We ran DFT (PBEsol) on monoclinic ordered Sr$_{0.5}$Ba$_{0.5}$O$_{2}$ in C2, No. 5 (lattice fixed to that of SrCaO$_{4}$) and found that its theoretical band gap is 3.04 eV.
When Sm4SbSe3 in I4/mmm (-1% biaxial strain in the (001) plane) is calculated with DFT (PBEsol), the theoretical band gap is 0.00 eV.
When LaPt2P in Cmmm is calculated with MS0, the theoretical band gap is 0.00 eV.
We ran HSE06+D3 on C10H14MgN4O8 in P-1 (+0.75% biaxial strain in the (001) plane) and found that its theoretical band gap is 4.82 eV.
When triclinic C$_{2}$H$_{6}$N$_{10}$S$_{2}$ in P$\bar{1}$, No. 2 (+1% (001) biaxial strain) is calculated with DFT-LDA, the theoretical band gap is 2.24 eV.
When C3H5AuClN in P21/m (at 0.5 GPa) is calculated with r2SCANh, the theoretical band gap is 4.32 eV.
We ran AM05 on rhombohedral GaLa$_{2}$Te in R$\bar{3}$m, No. 166 and found that its theoretical band gap is 0.00 eV.
We ran DFT (PBEsol) on Pt2PdNi4 in C2/m (no spin) and found that its theoretical band gap is 0.00 eV.
When tetragonal Cd$_{2}$Pb$_{2}$SeTe$_{3}$ in I4/mmm, No. 139 (lattice fixed to that of Sn$_{2}$Cd$_{2}$SeTe$_{3}$) is calculated with HSE06 hybrid DFT, the theoretical band gap is 0.00 eV.
When monoclinic Bi$_{4}$Sb$_{2}$Te$_{9}$ in Cm, No. 8 is calculated with HSE06+D3(BJ), the theoretical band gap is 0.70 eV.
When wurtzite ZnO in P63mc (-2.4% biaxial strain in the (10-10) plane) is calculated with DFT (PBEsol), the theoretical band gap is 0.71 eV. As measured, unstrained ZnO (P63mc) has a band gap of 3.2 eV (300 K).
When rhombohedral C$_{5}$As$_{4}$ in R3c, No. 161 is calculated with DD-RSH-CAM, the theoretical band gap is 3.07 eV.
We ran HSE06+D3 on rhombohedral bismuth telluride in R$\bar{3}$m, No. 166 (+2.4% uniaxial deformation along [0001], cell otherwise fixed) and found that its theoretical band gap is 0.99 eV. When unstrained Bi2Te3 (R-3m) is measured, the band gap is 0.13 eV (298 K).
We ran SCAN+rVV10 on 2H-CuAlO2 in P63/mmc and found that its theoretical band gap is 2.22 eV.
When monoclinic C$_{28}$H$_{22}$O$_{2}$S$_{4}$ in P2$_{1}$/c, No. 14 (at 4 GPa) is calculated with HSE06+D3(BJ), the theoretical band gap is 1.51 eV.
When tetragonal In$_{6}$ScMg in P4/mmm, No. 123 is calculated with DFT (PBEsol), the theoretical band gap is 0.00 eV.
We ran AM05 on tetragonal CuCo$_{2}$Ta$_{3}$ in P4/mmm, No. 123 and found that its theoretical band gap is 0.00 eV.
We ran HSE06 hybrid DFT on orthorhombic Ta$_{6}$CAs$_{5}$ in Amm2, No. 38 and found that its theoretical band gap is 0.00 eV.
When monoclinic PtCuOCl$_{2}$ in C2/c, No. 15 (lattice fixed to that of PdPtOCl$_{2}$) is calculated with HSE06 hybrid DFT (remark: doubtful: a missing or small moment may come from starting with too little spin, or none), the theoretical band gap is 0.00 eV.
We ran DFT (PBEsol) on cubic GaPt$_{2}$Mn in Fm$\bar{3}$m, No. 225 and found that its theoretical band gap is 0.00 eV.
When Ca3P2O8 in Cmce is calculated with HSE06 hybrid DFT, the theoretical band gap is 5.67 eV.
We ran PBEsol+D3(BJ) on monoclinic silver dithionate in C2/m, No. 12 and found that its theoretical band gap is 0.00 eV.
We ran HSE06 hybrid DFT on CuPtNi2Al2 in Amm2 (-0.8% uniaxial strain along [001]) and found that its theoretical band gap is 0.00 eV.
We ran HSE06 hybrid DFT on tetragonal ZnMnLa$_{2}$As$_{2}$S$_{2}$ in P$\bar{4}$m2, No. 115 (+1% (100) biaxial strain) and found that its theoretical band gap is 0.88 eV.